{"compound": "LaSbAs", "space_group": "#12", "method": "r2SCAN+rVV10", "formation energy from the elements [eV per atom]": -1.18}
{"compound": "Fe2CrO6", "space_group": "C2", "method": "r2SCAN+U", "formation energy from the elements [eV per atom]": -1.52}
{"compound": "CaFeF₆", "space_group": "#14", "method": "r2SCAN+U", "formation energy from the elements [eV per atom]": -2.90}
{"compound": "tin(IV) fluoride (SnF₄)", "space_group": "#141", "method": "r2SCAN+rVV10", "formation energy from the elements [eV per atom]": -2.68, "lab value": "SnF4 (I4/mmm): formation enthalpy -1188 kJ/mol (298.15 K)"}
{"compound": "Cs₇V₂F₁₁", "space_group": "#139", "method": "r2SCAN+U", "formation energy from the elements [eV per atom]": -2.98}
{"compound": "lead fluoride (PbF₂)", "space_group": "#129", "method": "r2SCANh", "formation energy from the elements [eV per atom]": -2.53, "lab value": "PbF2 (phase not stated): formation enthalpy -664 kJ/mol (298 K)"}
{"compound": "GeBrCl", "space_group": "#36", "method": "rev-vdW-DF2", "formation energy from the elements [eV per atom]": -0.71}
{"compound": "Y2CI2", "space_group": "P-3m1", "method": "r2SCAN+rVV10", "formation energy from the elements [eV per atom]": -1.21}
{"compound": "GdTiGe", "space_group": "#139", "method": "r2SCAN", "formation energy from the elements [eV per atom]": -0.80}
{"compound": "(SF₂)(N₃S₃F₃)", "space_group": "#1", "method": "r2SCAN+rVV10", "formation energy from the elements [eV per atom]": -0.56}
{"compound": "LiNdO₂", "space_group": "#14", "method": "r2SCAN", "formation energy from the elements [eV per atom]": -3.03}
{"compound": "Bi2CdS4", "space_group": "Pnma", "method": "r2SCAN+rVV10", "formation energy from the elements [eV per atom]": -0.53}
{"compound": "RbPtTe", "space_group": "#194", "method": "r2SCAN", "formation energy from the elements [eV per atom]": -0.66}
{"compound": "Cu₄ThO₈", "space_group": "#139", "method": "r2SCAN", "formation energy from the elements [eV per atom]": -1.24}
{"compound": "ErCrO3", "space_group": "Pnma", "method": "PBE", "formation energy from the elements [eV per atom]": -2.82}
{"compound": "Mn₂NbN₃", "space_group": "#9", "method": "r2SCAN", "formation energy from the elements [eV per atom]": -0.83}
{"compound": "TlMnSe₂", "space_group": "#194", "method": "r2SCAN", "formation energy from the elements [eV per atom]": -0.67}
{"compound": "LaSbO₃", "space_group": "#14", "method": "r2SCAN+rVV10", "formation energy from the elements [eV per atom]": -2.65}
{"compound": "KMnCl₂F", "space_group": "#123", "method": "r2SCAN+U", "formation energy from the elements [eV per atom]": -2.28}
{"compound": "Sr₄PCl₅", "space_group": "#71", "method": "r2SCAN", "formation energy from the elements [eV per atom]": -2.48}
{"compound": "CsCoO2", "space_group": "P4/nmm", "method": "r2SCAN+U", "formation energy from the elements [eV per atom]": -1.34}
{"compound": "Sr₂H₃Cl", "space_group": "#164", "method": "r2SCAN+rVV10", "formation energy from the elements [eV per atom]": -1.27}
{"compound": "LuAlO3", "space_group": "Pnma", "method": "r2SCAN", "formation energy from the elements [eV per atom]": -3.61}
{"compound": "MgHfF₆", "space_group": "#225", "method": "r2SCAN0", "formation energy from the elements [eV per atom]": -4.11}
{"compound": "antimony trioxide (Sb₂O₃)", "space_group": "#164", "method": "PBE", "formation energy from the elements [eV per atom]": -1.26, "lab value": "Sb2O3 (phase not stated): formation enthalpy -165.4 kcal/mol (291 K)"}
{"compound": "Lu12Ni4PdSn", "space_group": "Immm", "method": "r2SCAN", "formation energy from the elements [eV per atom]": -0.46}
{"compound": "YAlTeO₆", "space_group": "#149", "method": "HSE06", "formation energy from the elements [eV per atom]": -2.45}
{"compound": "LiB₂N₂", "space_group": "#12", "method": "r2SCAN", "formation energy from the elements [eV per atom]": -1.05}
{"compound": "CuIn₅Te₈", "space_group": "#111", "method": "r2SCAN+rVV10", "formation energy from the elements [eV per atom]": -0.40}
{"compound": "KAgHgS₂", "space_group": "#119", "method": "r2SCAN+rVV10", "formation energy from the elements [eV per atom]": -0.54}
{"compound": "ThVF6", "space_group": "Fm-3m", "method": "r2SCAN+U", "formation energy from the elements [eV per atom]": -3.82}
{"compound": "Lu₄Ru₇Ge₆", "space_group": "#229", "method": "PBE", "formation energy from the elements [eV per atom]": -0.58}